{"formula": "hydroxylated wurtzite ZnO(0001) (5.6 bridging OH/nm²)", "case": "surface Zn atom (bonded to 3 O, and to N of the adsorbate; 1.1 Å below the adsorbate-free surface's top heavy atom) beside the adsorbed product of the step OH* + aniline → NHPh* + H2O, 0.92 nm⁻² coverage", "xc": "PBEsol ΔSCF on r²SCAN+rVV10 geometries", "remark": "the slab has an unscreened polarization field; the slab's own field lowers the top's lines by roughly 0.2 eV against the substrate's; the product may have lower forms", "ΔBE(Zn 2p3/2) vs. the substrate peak [eV]": 0.14}
{"formula": "bare amorphous InGaZnO4", "case": "surface Zn atom (bonded to H and 3 O; 1.7 Å below the adsorbate-free surface's top heavy atom) beside intact adsorbed SiHMe3, coverage 0.86 per nm²", "xc": "HSE06 ΔSCF on r²SCAN+rVV10 geometries", "remark": "its lab check passed, but had no case like this; one small patch, and a learned potential made the glass; at best metastable, as a reacted form is lower", "ΔBE(Zn 2p3/2) vs. the substrate peak [eV]": 0.51}